Calculated properties

At the r2SCAN+rVV10 level, Lu2HgS4 (001) in P-1 (same facet, different termination) shows a surface energy of 1.89 J/m^2.
According to r2SCAN+rVV10, TlSbO2 in C2/m has a ΔE vs. competing phases of 8 meV atom⁻¹.
According to DFT-HSE06, AgPo2Br in P21/c has a calculated E_g of 1.21 eV.
According to DFT-r2SCAN, TbNiZn in Cmcm has a ρ of 8.54 g/cm3, a ΔE vs. competing phases of 74 meV atom⁻¹ and a density of states at the Fermi energy of 0.60 per eV per atom.
At the DFT-r2SCAN level, ZrPSe in P4/nmm shows a ρ of 5.47 g/cm3, a ΔE vs. competing phases of 23 meV atom⁻¹, an E_coh of 5.18 eV atom⁻¹ and a density of states at the Fermi energy of 0.24 per eV per atom.
At the DFT-r2SCAN level, interstitial He in YNbSi in P4/nmm shows a He binding energy (one added atom) of -1.31 eV, a ΔV_rel(He_i) of 4.1 Å3 and a change in total magnetic moment of the cell on adding one He atom of -1.06 Bohr magnetons.
At the DFT code (PBEsol) level, SiC: 4H-SiC with 4 C added and 1 Si removed, in charge state −2, structure 3da241 shows an E − E_start of 0.32 eV.
At the DFT-r2SCAN level, Rb2Li3InS4 in Ibam shows a magnetic moment of 0.00 μB/atom.
According to DFT-r2SCAN, Ra3CoScO6 in I4mm has a volume of 17.2 Å³ per atom.
According to DFT-r2SCAN, AcBeGe in I41md has an E_f of -0.54 eV atom⁻¹.
At the DFT-r2SCAN level, WNi2P3 in P-6m2 shows a volume of 13.1 Å³ per atom.
At the DFT-r2SCAN level, NdNiSb in P63/mmc (remark: 4f moments left out) shows a magnetic moment of 0.00 μB/atom.
At the DFT code (PBEsol) level, Si: silicon with 2 P added and 3 Si removed, structure 647ce8 shows an E − E_start of 0.00 eV.
According to VASP (PBEsol), SnSe grown in a hydrogen ambient (10^−2 bar, 380 °C, anion share 1) with Na at a doping level of 10^19.03 cm⁻³ and given a post-growth anneal at 250 °C (remark: in holes, at the solubility limit) has a log10 of the doping limit in cm⁻³ of 20.46.
According to DFT-r2SCAN, AcRh2Si2 (103) in I4/mmm has a surface energy of 1.20 J/m^2.
According to DFT-r2SCAN, AcAgO2 in R-3m has a calculated E_g of 2.90 eV.
At the VASP (PBEsol) level, beryllium-doped GaAs containing 20 mol% GaP, with a dopant concentration of 10^18.8 cm⁻³, grown at 1000 °C and anion share 0.4 shows a decimal logarithm of the hole number density per cubic centimetre of 18.80 and a chemical potential excess over saturation of -0.853 eV.
According to DFT-r2SCAN, K2VO2(PO4) in Cc has a magnetic moment of 0.00 μB/atom.
According to r2SCAN+rVV10, Na2CoIrS4 (01-18) in R-3m (NSP calculation) has an ionization potential of 4.44 eV.
According to DFT-r2SCAN, PdPtIn in C2/m has a modulus of rigidity of 52 GPa and a Young modulus of 142 GPa.
At the DFT-r2SCAN level, a He_i center in Y2Zr3C4 in P-3m1 shows a He binding energy (one added atom) of -1.17 eV, a ΔV_rel(He_i) of 4.5 Å3 and a change in total magnetic moment of the cell on adding one He atom of 0.00 Bohr magnetons.
At the r2SCAN+rVV10 level, Y2OsHg in Fm-3m shows a ρ of 10.82 g/cm3, an E_coh of 4.82 eV atom⁻¹ and a density of states at the Fermi energy of 0.50 per eV per atom.
At the DFT-r2SCAN level, La2Pt2InGe2Sb in Immm shows a magnetic moment of 0.00 μB/atom.
According to DFT-r2SCAN, LaNi2Si2 (112) in I4/mmm (NSP calculation) has a surface energy of 1.43 J/m^2.
At the r2SCAN+rVV10 level, CoSn2TaS8 in Pm shows a magnetic moment of 0.00 μB/atom.
At the DFT-r2SCAN level, BaY2PdO5 in P4/mbm shows a ρ of 6.68 g/cm3, a ΔE vs. competing phases of -2 meV atom⁻¹ and an E_coh of 6.13 eV atom⁻¹.
According to DFT-r2SCAN, Tl2TiF6 in P-3m1 has a volume of 16.1 Å³ per atom.
At the DFT-r2SCAN level, Na2TiF6 in P-31m shows a magnetic moment of 0.00 μB/atom.
According to r2SCAN+rVV10, WTc2Ge in Fm-3m has a ρ of 13.07 g/cm3, a ΔE vs. competing phases of -16 meV atom⁻¹, an E_coh of 6.55 eV atom⁻¹ and a density of states at the Fermi energy of 0.28 per eV per atom.
According to r2SCAN+rVV10, Na3TaBr2F6 (11-1) in P-1 has a surface energy of 0.26 J/m^2.
According to VASP (PBEsol with hybrid band edges), zinc-doped InAs containing 6 mol% GaAs, with a dopant concentration of 10^19.39 cm⁻³, grown at 900 °C and anion share 0.53 has a decimal logarithm of the hole number density per cubic centimetre of 19.32, a log10 of the compensating charge density in e/cm³ of 18.33, a log10 of the solubility limit in cm⁻³ of 21.06 and a chemical potential excess over saturation of -0.338 eV.
According to DFT-r2SCAN, Ac4Sb3 in I-43d has a volume of 36.6 Å³ per atom.